DFT results

Calculations on amorphous (In<sub>2</sub>O<sub>3</sub>)<sub>0.389</sub>(SiO<sub>2</sub>)<sub>0.347</sub>(SnO<sub>2</sub>)<sub>0.153</sub>(ZnO)<sub>0.111</sub> with r2SCAN+rVV10 (remark: a learned potential made the glass; this method failed its lab check; its conductivities tend to be low) yield a Allen-Feldman thermal conductivity (600 K) of 0.728 W/(m K).